DFT results

r2SCAN+D3(BJ) predicts that GaIn3Se2Te2 (R3m, rhombohedral) has an enthalpy of formation of -0.50 eV/atom. MS0 predicts that Pb3SrTa2Se9 (P-3m1) (remark: doubtful: it includes the strain energy of another functional's geometry) has an enthalpy of formation of -0.52 eV/atom. WC predicts that MnRh2Y (P4/mmm, tetragonal) (remark: doubtful: it includes the strain energy of another functional's geometry) has an enthalpy of formation of -0.40 eV/atom. LAK predicts that Al4GeSe10Zr (Amm2, orthorhombic) (remark: doubtful: it includes the strain energy of another functional's geometry) has an enthalpy of formation of -0.64 eV/atom. GGA-PBEsol gives AlIn3ScTe6Y (C2, monoclinic) (C2 order with 47% unlike pairs) an enthalpy of formation of -0.63 eV/atom. PET-OMat-S (machine-learned potential) gives Nb2Ru3Ta3 (Cmmm, orthorhombic) an enthalpy of formation of -0.25 eV/atom. SevenNet-0 (machine-learned potential) predicts that GeMn2Si (P21, monoclinic) has an enthalpy of formation of -0.30 eV/atom. DFT-LDA predicts that F6GaNi (R-3, rhombohedral) (spins ferromagnetic) (remark: doubtful: it includes the strain energy of another functional's geometry) has an enthalpy of formation of -2.28 eV/atom. BEEF-vdW predicts that Mo3Nb5 (P4/mmm, tetragonal) (remark: doubtful: it includes the strain energy of another functional's geometry) has an enthalpy of formation of -0.11 eV/atom. optB88-vdW predicts that palladium monotelluride (PdTe) (P63mc, hexagonal) has an enthalpy of formation of -0.01 eV/atom. Experiment gives PdTe (P63/mmc) a formation enthalpy of -39 kJ/mol, or -0.2 eV/atom (298 K). GGA-PBEsol predicts that CoMnSnTi (F-43m, cubic) has an enthalpy of formation of -0.31 eV/atom. r²SCAN gives La3PdGa5 (P-62m) an enthalpy of formation of -0.74 eV/atom.